First-principles data

With PBE0-D3(BJ)//ωB97X-D3(BJ), we obtain for the gas-phase dissociative electron attachment e⁻ + ReF6 → ReF5⁻ + F (remark: not checked against measurements) a 0 K thermochemical limit for the reaction of 0.71 eV.